r²SCAN on r²SCAN+rVV10 geometries gives a surface Rh atom (bonded to 9 Rh, and to Ti of the adsorbate; 0.1 Å above the adsorbate-free surface's top heavy atom) beside the adsorbed product of the step TiCl4 → TiCl3* + Cl* on uncovered (111) face of rhodium (adsorption density 1.01 nm⁻²) (remark: the product may have lower forms) a Rh Bader charge (ground state) of -0.30 e and a Bader charge of Rh with the core hole (hole charge included) of -0.36 e.